DFT results

| crystal | space group | theory | formation energy per atom [eV per atom] |
|---|---|---|---|
| In3AlMg2Te8 | C2 | DFT-PBEsol | -0.4 |